Si, interstitial vanadium atom, charge +1, spin 2, about D2d symmetry, nucleus: Si with 4 Si at 2.33 to 2.41 Å and 1 V at 2.48 Å, 2.48 Å from the atom with the most spin, mean of 4 alike by DD-PBE0 on HSE06 geometries (remark: the ground state is unsure) → net spin on the atom (in its Voronoi cell) 0.100 electrons
4H-SiC, complex formed by substitutional B on the Si site and an interstitial O atom ($\mathrm{B_{Si}}$–$\mathrm{O_{i}}$), 4H polytype, charge 0, spin 1/2, on the hexagonal site of Si, about C1 symmetry, nucleus: Si with 4 C at 1.82 to 1.89 Å, 1.82 Å from the atom with the most spin, mean of 2 alike by HSE06 → net spin on the atom (in its Voronoi cell) 0.014 electrons, net s spin on the atom (in its PAW sphere) -0.004 electrons, net p spin on the atom (in its PAW sphere) -0.008 electrons, net d spin on the atom (in its PAW sphere) 0.013 electrons